Simulation summary

| compound | space group | system | functional | remark | ionization potential [eV] |
|---|---|---|---|---|---|
| ScSbTe | Pnma | (010) surface, 8.1 Å film | HSE | - | 4.87 |
| MnIrCl6 | C2, monoclinic | nanosheet, 1 monolayer | HLE17 | - | 8.52 |
| ordered SrSe0.8Te0.2 | I4/m, tetragonal | (100) surface plane, 19.9 Å slab | GAM | - | 4.33 |
| KNaPdSe2 | Cmc21 | (110) surface, 14.3 Å film | HSE | - | 3.80 |
| ordered Ge0.8Si0.2 | C2/m, monoclinic | (100) surface plane, H-passivated thin film, t = 5.7 Å | vdW-DF | - | 5.13 |
| SrOsO3 | C2/m, monoclinic | (001) surface plane, 4.1 Å slab | HSE | - | 4.33 |
| InCl3 | - | sheet | GGA-PBEsol | - | 8.14 |
| ordered K0.6Na0.4I | Immm, orthorhombic | (010) surface plane, 13.7 Å slab | HISS | - | 6.73 |
| La2FePdO6 | R-3 | (11-20) surface, 5.6 Å film | HISS | not the ground state | 6.65 |
| ordered CuIn0.5Ga0.5SeTe | C2, monoclinic | (100) surface plane, 14.7 Å slab | HISS+SOC | - | 5.47 |
| HfSn2SiO8 | Immm | (010) surface, 9.8 Å film | r²SCAN | - | 6.78 |
| ordered Hf0.8Zr0.2SSe | Cm, monoclinic | nanosheet, 2 layers thick | r2SCAN+D3(BJ) | doubtful | 6.06 |
| Cs2MgI4 | I4/mmm | (100) surface, 14.5 Å film | TASK | - | 5.37 |
| Ag2HgGeSe4 | I-42m, tetragonal | (100) surface plane, 8.8 Å slab | optPBE-vdW | - | 5.76 |
| CsMnInCl6 | P312, trigonal | (11-20) surface plane, 6.5 Å slab | optB88-vdW | - | 6.13 |
| CaPb4S5 | Immm, orthorhombic | (001) surface plane, 10.4 Å slab | GGA-PBEsol | - | 4.37 |
| BaMg2P2O8 | P-3, trigonal | (10-11) surface plane, 4.0 Å slab | HISS | - | 8.21 |
| ZnGaNO | Pmc21, orthorhombic | (010) surface plane, 5.6 Å slab | GGA-PBEsol | - | 5.99 |
| KAg2PSe4 | I-42m, tetragonal | (100) surface plane, 3.4 Å slab | MS0 | - | 5.44 |
| Cd6Se5Te | P31m, trigonal | (10-10) surface plane, 19.6 Å slab | GGA-PBEsol | - | 5.57 |
| cadmium bromide | - | nanosheet | r²SCAN | - | 7.63 |
| Li2MnTeO6 | C2, monoclinic | (100) surface plane, 7.1 Å slab | HSE | - | 8.04 |
| MgHN | Ama2, orthorhombic | (110) surface plane, 7.0 Å slab | HSE | - | 5.27 |
| Fr2PdBr6 | Fm-3m, cubic | (111) surface plane, 18.6 Å slab | HSE | - | 6.82 |